Simulation summary

We ran r2SCAN+rVV10 on vanadium (V, which isn't a vacancy) on In's site in zinc-blende InSb (F-43m) and found that its nearest-neighbor V-Sb distance (charge state 0) is 2.70 Å and its Δr(V) from the lattice site, q = 0 is 0.12 Å.